Computed values

| compound | case | method | remark | thermodynamic threshold (T = 0 K) [eV] |
|---|---|---|---|---|
| appearance of F⁺ from gaseous OsF2 under electron impact (co-products: OsF + 2 e⁻) | - | ωB97M-V//ωB97X-D3(BJ) | not checked against measurements; includes a large, rough spin-orbit shift | 22.59 |
| gas-phase ion-pair formation e⁻ + SbH2(OEt) → SbH(OEt)⁺ + H⁻ + e⁻ | - | ωB97M-V//ωB97X-D3(BJ) | not checked against measurements | 9.58 |
| the gas-phase dissociative ionization e⁻ + Ru(cod)(CO)2 → Ru(cod)(CO) + CO⁺ + 2 e⁻ | cod: 1,5-cyclooctadiene | r2SCAN-D4//ωB97X-D3(BJ) | not checked against measurements | 15.87 |
| gas-phase dissociative ionization e⁻ + B(CH2Ph)Cl2 → BCl2 + CH2Ph⁺ + 2 e⁻ | - | B2GP-PLYP-D3(BJ)//ωB97X-D3(BJ) | not checked against measurements | 11.05 |